Calculated properties

- CdSiAs₂ (cadmium silicon arsenide) (R3m), (112̄0) surface plane, slab thickness = 4.2 Å: DFT (PBE) average nearest-neighbor distance 2.386 Å, slab thickness between the outermost nuclei 3.186 Å, minimum nearest-neighbour distance 2.301 Å
- montroydite (mercuric oxide), P_O defect, substitution level 1/16: DFT (LDA) net spin magnetic moment per cell 1 Bohr magnetons, maximum site-projected spin moment 0.425 Bohr magnetons
- Ti₆BSi₂ (P6̄2m), V_Ti⁰ defect (11-fold site), vs. pure elements, 27 atoms/cell: LAK (remark: doubtful: it includes the strain energy of another functional's geometry) energy of formation 3.93 eV
- CdInAlO₄(112̄0) slab (R3m), slab thickness = 8.4 Å: PBE+D3 (remark: doubtful: it includes the strain energy of another functional's geometry) specific surface energy 1.14 J/m2